Computed values

r²SCAN's bands fitted to HSE06's (without spin-orbit coupling) run on chalcopyrite BeSnAs2 in I-42d, #122, temperature: 900, bands: hse06, carriers: holes, doping: 19 finished: electronic gap of the bands employed (HSE06 hybrid functional) = 1.33 eV
a photodiode's simulation (drift-diffusion, with HSE06's gap and AMSET on r²SCAN's bands) run on OsSbSe in P21/c (remark: for evenly absorbed light, since the calculation absorbs none) finished: bandwidth (BW) as a photodiode = 1.16 GHz, saturation current density J_sat = 491.4 A/cm²
G0W0 from r²SCAN run on rhombohedral Th2Zn2Te in R-3m, #166 finished: inelastic lifetime τ of 2 eV electrons in the G0W0 approximation = 8.2 fs, G0W0 electron inelastic scattering length at 2 eV = 0.9 nm, G0W0 electron inelastic scattering length at 5 eV = 0.3 nm, quasihole lifetime at 2 eV from one-shot GW = 2.1 fs, G0W0 hole inelastic mean free path at 2 eV = 1.02 nm
r²SCAN run on tetragonal Fe5Ni3 in P4/mmm, #123 finished: density = 8.31 g/cm³, energy relative to the most stable decomposition products = 21 meV atom⁻¹, cohesive energy = 4.72 eV/atom, N(EF) = 0.65 per eV per atom
r²SCAN with independent particles and HSE06's gap, at 589 nm run on orthorhombic Sr(N3)2 in Fddd, #70 finished: refractive-index anisotropy Δn at 589 nm (when below the direct energy gap) = 0.661, n at 589 nm (for ħω < direct Eg) = 1.89
HSEsol run on Mg4CdTe5 in I-4 finished: total (electronic + ionic) dielectric constant = 7.7
r²SCAN run on monoclinic AgGeSiP3 in Cm, #8 finished: r2SCAN λep at a hole doping of 0.1 h⁺/atom = 0.11, r2SCAN logarithmically averaged phonon energy ħω_log at a doping of 0.1 holes per atom = 15.8 meV, r2SCAN-based critical temperature for superconductivity in anisotropic theory under p-type doping of 0.1 holes per atom = 0.0 K, superconducting critical temperature Tc at a hole concentration of 0.1 per atom in r2SCAN = 0.0 K
r²SCAN run on tetragonal TbAu2Si2 in I4/mmm, #139 finished: incompressibility = 128 GPa